Computed values

formula  space group  system  functional  theoretical E_g [eV]
LaCsS2  R-3m, no. 166  [0001], [1-100] shear strain component = +3%  PBE  2.50